Computed values

formula & space group & system & method & remark & spacing of the W-W neighbours stretched most by the load at 24% strain in tension [Å] & spacing of the W-W neighbours stretched most by the load at 27% strain in tension [Å] & spacing of the W-W neighbours stretched most by the load at 30% strain in tension [Å] & spacing of the W-W neighbours stretched most by the load at 33% strain in tension [Å] \\
\hline
W & Im-3m & in uniaxial strain normal to (110), lateral lattice held & r2SCAN & past the first instability in r2SCAN & 3.197 & 3.255 & 3.314 & 3.373 \\